{"formula": "cubic Zr₂Ru₆B", "sg": "Fm-3m", "case": "99Ru nuclear gamma resonance (NGR) spectrum", "xc": "DFT-r2SCAN", "isomeric shift of ruthenium referred to Ru metal [mm/s]": -0.04, "Mössbauer quadrupole coupling of ruthenium [mm/s]": -0.56, "Vzz at the Ru nucleus [×10²¹ V/m²]": -7.24, "EFG asymmetry parameter η at the Ru site": 0.00}
{"formula": "tetragonal LaRu₂Ga₂B", "sg": "P4/mmm", "case": "99Ru nuclear gamma resonance (NGR) spectrum", "xc": "DFT-r2SCAN", "isomeric shift of ruthenium referred to Ru metal [mm/s]": -0.34, "Mössbauer quadrupole coupling of ruthenium [mm/s]": -0.55, "Vzz at the Ru nucleus [×10²¹ V/m²]": -7.15, "EFG asymmetry parameter η at the Ru site": 0.11}
{"formula": "monoclinic La₂Ru₂Zn", "sg": "C2/c", "case": "99Ru nuclear gamma resonance (NGR) spectrum", "xc": "DFT-r2SCAN", "isomeric shift of ruthenium referred to Ru metal [mm/s]": -0.15, "Mössbauer quadrupole coupling of ruthenium [mm/s]": -1.00, "Vzz at the Ru nucleus [×10²¹ V/m²]": -12.9, "EFG asymmetry parameter η at the Ru site": 0.87}
{"formula": "monoclinic La₆RuPt₃", "sg": "P2₁/c", "case": "99Ru nuclear gamma resonance (NGR) spectrum", "xc": "DFT-r2SCAN", "isomeric shift of ruthenium referred to Ru metal [mm/s]": 0.46, "Mössbauer quadrupole coupling of ruthenium [mm/s]": 0.27, "Vzz at the Ru nucleus [×10²¹ V/m²]": 3.50, "EFG asymmetry parameter η at the Ru site": 0.53}